{"compound": "entrance-channel complex of the gas-phase MoO₂Br₂ + Zn(C₂H₅)₂ → MoO₂(C₂H₅)Br + Zn(C₂H₅)Br exchange reaction", "system": "spin multiplicity 1", "method": "ωB97X-D3(BJ)", "Zn–Br separation for the bond created by the reaction [Å]": 4.85, "Zn-Br MBO (bond formed on reaction)": 0.00}
{"compound": "the product complex of the gas-phase ligand exchange MoO2Br2 + Zn(C2H5)2 → MoO2(C2H5)Br + Zn(C2H5)Br", "system": "singlet", "method": "ωB97X-D3(BJ)", "Zn–Br separation for the bond created by the reaction [Å]": 2.37, "Zn-Br MBO (bond formed on reaction)": 0.66}
{"compound": "first-order saddle point on the gas-phase ligand-exchange pathway from BBr₃ + Zn(C₂H₅)₂ to BBr₂CH₂CH₃ + Zn(C₂H₅)Br", "system": "singlet reaction channel", "method": "ωB97X-D3(BJ)", "Zn-Br distance (forming bond) [Å]": 2.87, "MBO of the forming Zn–Br bond": 0.14}